Calculated properties

SevenNet-0 (machine-learned potential) run on high-pressure clinoenstatite (MgSiO3) (C2/c) finished: ΔEf = -2.83 eV/atom; vs lab value: MgSiO3 (enstatite (orthorhombic), Pbca): formation enthalpy = -1546.8 kJ/mol (298.15 K)
GGA-PBE run on Ge7Si (P3m1) finished: G_Hill = 45.59 GPa, Hill-averaged Young's modulus = 109.6 GPa, elastic stiffness constant C11 = 127.2 GPa, elastic stiffness constant C12 = 32.62 GPa, elastic stiffness constant C13 = 23.42 GPa, elastic stiffness constant C33 = 137.4 GPa
PET-MAD-S 1.6 (machine-learned potential) run on Ti2CO2 (I-4m2), +1% strain applied along the [100] axis finished: volume per atom = 12.7 Å^3/atom
GGA-PBEsol run on InAlPAs (Pmm2), -0.75% (001) biaxial strain finished: maximum distance from As to its first-shell neighbors = 2.596 Å, out-of-plane strain normal to (001) = 0.823 %